## D022 TaPd3 (I4/mmm), (111) surface
DFT (r2SCAN) results
work function: 4.53 eV